barium fluoride (Pnma), at the lattice parameters of PbF2 by DFT (PBEsol) (remark: doubtful) -> directional harmonic mean hole mass ⟨1/mh*⟩⁻¹ 2.018 m_0
Mg2Zn4S5Se (P3m1) by PET-OMat-S (machine-learned potential) -> E_f -0.97 eV atom⁻¹